DFT results

* Au₂RhTa (P4/mmm): LDA formation energy from the elements -0.02 eV atom⁻¹
* orthorhombic CuLa₂O₄: HSE density of electronic states g(E) within roughly 0.4 eV on either side of the Fermi level 0.108 states/eV per atom